DFT results

Al2BiO8Sb (Immm) by SOGGA11 => calculated band gap 1.09 eV